Computed values

r²SCAN+rVV10 predicts that the band of the Si-O stretch of OH bonded to Si (mixed with the motion of the slab's own bonds; 2 modes per cell) at the reacting site before the step O-SiH2I* + H2O → O-SiH2(OH)* + HI (earlier: SiH2I2 binds at O-H and loses I as HI) on α-cristobalite SiO2(101) surface with 4.9 single silanol groups per nm² (1.6 nm² surface cell) (remark: such values missed their lab check in r2SCAN+rVV10) has a lowest harmonic frequency in the band of 940 cm-1, a ν̃_harm of the band's highest-wavenumber component of 962 cm-1, a harmonic frequency ω seen with the IR field perpendicular to the surface plane of 944 cm-1 and a harmonic vibrational wavenumber for polarisation in the surface plane of 950 cm-1.